Compound & Symmetry & Case & Theory & Nearest-neighbour Ce–O distance, charge state -1 [Å] & Ce dopant offset from the lattice site at q = -1 [Å] \\
\hline
HfZrO$_4$ & Cmmm & substitutional Ce on the Hf site (CeHf) & r²SCAN & 2.27 & 0.00 \\